DFT results

formula & space group & system & method & remark & axial ¹⁹³Ir hyperfine coupling b (A∥ = a + 2b) [MHz] \\
\hline
rutile TiO2 & P42/mnm & Ir on Ti's site, charge +3, spin 1, about D2h symmetry, nucleus: Ir with 6 O at 1.88 to 1.89 Å, part of the defect and with the most spin & hybrid DFT (HSE06) & transition-metal guests' couplings missed their lab check; the ground state is unsure; the orbital term is left out, and may be large; the isotropic part lacks core polarization; in a test radical the isotropic part was over 25% off the all-electron value & 8.58 \\
zinc-blende GaAs & - & Ir_Ga defect, charge +1, spin 1/2, about C3v symmetry, nucleus: Ir with 4 As at 2.38 to 2.40 Å, part of the defect and with the most spin & r²SCAN on HSE06 geometries & transition-metal guests' couplings missed their lab check; sensitive to the k-mesh; the orbital term is left out, and may be large; the isotropic part lacks core polarization; in a test radical the isotropic part was over 25% off the all-electron value & 20.4 \\
alpha-GaN & - & Ir_i defect, charge +2, spin 1/2, about Cs symmetry, nucleus: Ir with 3 N at 1.74 to 2.18 Å and 4 Ga at 2.33 to 2.73 Å, part of the defect and with the most spin & PBEsol on HSE06 geometries & transition-metal guests' couplings missed their lab check; this charge is never the stable one; the orbital term is left out, and may be large; the isotropic part lacks core polarization & -17.2 \\